When CH3N(C)CH2CH2N(CH2)CH3 adsorbed on CoAl(110) exposing both Al and Co atoms is calculated with rev-vdW-DF2, the shortest C-Co distance (adsorbate C, surface Co) is 1.85 Å, the shortest C-Al distance (adsorbate C, surface Al) is 2.42 Å, the shortest N-Al distance (adsorbate N, surface Al) is 2.10 Å, the shortest H-Co distance (adsorbate H, surface Co) is 1.72 Å, the longest C-N bond length in the adsorbate is 1.52 Å and the C–C bond distance in the adsorbate is 1.54 Å.

When the cyclo-C(CH2CH3)CH2CH2CH2CH2 adsorption structure on Co(0001) is calculated with rev-vdW-DF2, the shortest C-Co distance (adsorbate C, surface Co) is 2.05 Å and the length of the longest C-C bond within the adsorbed species is 1.56 Å.

We ran rev-vdW-DF2 on CH3C(C)NC adsorbed on CoSi(100) exposing both Co and Si atoms and found that its shortest C-Co distance (adsorbate C, surface Co) is 1.79 Å, its shortest C-Si distance (adsorbate C, surface Si) is 1.83 Å, its longest C-N bond length in the adsorbate is 1.41 Å, its length of the longest C-C bond within the adsorbed species is 1.51 Å and its adsorbate C–H bond length is 1.10 Å.

We ran rev-vdW-DF2 on W(CO)6/CoSi2(111), clean surface, Si-Co-Si trilayer termination (coverage 0.91 per nm², intact) (remark: partly dissociated, with a bond stretched by over 18%; at best metastable, as a reacted form is lower in r2SCAN+rVV10) and found that its shortest adsorbate–surface C–Co distance is 1.82 Å.